{"formula": "cubic Au5Ca", "sg": "F-43m, No. 216", "case": "-3% biaxial strain parallel to (111)", "xc": "RPBE", "average DOS within approximately ±0.2 eV of the Fermi level [states/eV per atom]": 0.340}